{"compound": "tetragonal ordered In0.5Ga0.5As (100) surface", "space_group": "P-4m2", "system": "d_slab = 10.4 Å", "method": "AM05", "ionization energy [eV]": 4.70}
{"compound": "tetragonal AgAlCd2S4 (100) surface", "space_group": "I-42m", "system": "d_slab = 8.6 Å", "method": "HSE03", "ionization energy [eV]": 6.76}